Simulation summary

- KAs₄O₆Br (#191): HSE06 theoretical least direct gap 4.48 eV
- CaHgO₂ (#166): HSE06 theoretical least direct gap 4.25 eV
- PbThF₈ (#2): HSE06 theoretical least direct gap 4.94 eV
- La₂ZnO₃S (#160): HSE06 theoretical least direct gap 4.24 eV